r2SCAN shifted to the HSE06 gap run on CuTi2O2(PO4)2 (P21/c) finished: refractive index in the long-wavelength limit = 1.84, high-frequency dielectric constant ε_∞ = 3.40, real part of the complex refractive index at 589 nm = 1.88, static electronic birefringence = 0.143, Δn at 589 nm = 0.157, V_d = 37
r2SCAN+U+rVV10 shifted to the HSE06 gap run on TlCdFe2Br8 (P1) finished: refractive index in the long-wavelength limit = 2.02, high-frequency dielectric constant ε_∞ = 4.07, real part of the complex refractive index at 589 nm = 2.15, static electronic birefringence = 0.069, Δn at 589 nm = 0.085, threshold energy for direct absorption of 1 per micrometer = 1.91 eV
r2SCAN shifted to the HSE06 gap run on Rb2Th(AsO4)2 (P21/c) finished: refractive index in the long-wavelength limit = 1.74, high-frequency dielectric constant ε_∞ = 3.02, real part of the complex refractive index at 589 nm = 1.76, static electronic birefringence = 0.029, Δn at 589 nm = 0.030, V_d = 54
r2SCAN shifted to the HSE06 gap run on Sr2LaTaO6 (P21/c) finished: refractive index in the long-wavelength limit = 1.97, high-frequency dielectric constant ε_∞ = 3.87, real part of the complex refractive index at 589 nm = 2.01, static electronic birefringence = 0.015, Δn at 589 nm = 0.016, V_d = 37
r2SCAN shifted to the HSE06 gap run on La3WO6Cl3 (P63/m) finished: refractive index in the long-wavelength limit = 2.09, high-frequency dielectric constant ε_∞ = 4.38, real part of the complex refractive index at 589 nm = 2.14, static electronic birefringence = 0.085, Δn at 589 nm = 0.095, V_d = 33
r2SCAN shifted to the HSE06 gap run on CsSbPoO6 (Imma) finished: refractive index in the long-wavelength limit = 2.10, high-frequency dielectric constant ε_∞ = 4.39, real part of the complex refractive index at 589 nm = 2.44, static electronic birefringence = 0.097, Δn at 589 nm = 0.139, threshold energy for direct absorption of 1 per micrometer = 1.98 eV
r2SCAN shifted to the HSE06 gap run on Li3MnPtO6 (C2) finished: refractive index in the long-wavelength limit = 3.62, high-frequency dielectric constant ε_∞ = 13.1, real part of the complex refractive index at 589 nm = 1.92, static electronic birefringence = 2.316, Δn at 589 nm = 0.817, threshold energy for direct absorption of 1 per micrometer = 0.74 eV
r2SCAN shifted to the HSE06 gap run on K2Dy(CO3)(PO4) (P21/m) finished: refractive index in the long-wavelength limit = 1.54, high-frequency dielectric constant ε_∞ = 2.37, real part of the complex refractive index at 589 nm = 1.55, static electronic birefringence = 0.069, Δn at 589 nm = 0.072, V_d = 66
r2SCAN shifted to the HSE06 gap run on Sr6N3ClF2 (P-3m1) finished: refractive index in the long-wavelength limit = 2.06, high-frequency dielectric constant ε_∞ = 4.26, real part of the complex refractive index at 589 nm = 2.19, static electronic birefringence = 0.015, Δn at 589 nm = 0.002, V_d = 8.2
r2SCAN+rVV10 shifted to the HSE06 gap run on C20H14N2O2 (P21/c) finished: refractive index in the long-wavelength limit = 2.02, high-frequency dielectric constant ε_∞ = 4.09, real part of the complex refractive index at 589 nm = 2.30, static electronic birefringence = 0.348, Δn at 589 nm = 0.573, threshold energy for direct absorption of 1 per micrometer = 2.55 eV
r2SCAN shifted to the HSE06 gap run on Rb2Li5B7O14 (Ama2) finished: refractive index in the long-wavelength limit = 1.56, high-frequency dielectric constant ε_∞ = 2.43, real part of the complex refractive index at 589 nm = 1.57, static electronic birefringence = 0.017, Δn at 589 nm = 0.018, V_d = 77
r2SCAN+rVV10 shifted to the HSE06 gap run on C13H15IO4 (P1) finished: refractive index in the long-wavelength limit = 1.73, high-frequency dielectric constant ε_∞ = 2.99, real part of the complex refractive index at 589 nm = 1.76, static electronic birefringence = 0.121, Δn at 589 nm = 0.134, V_d = 34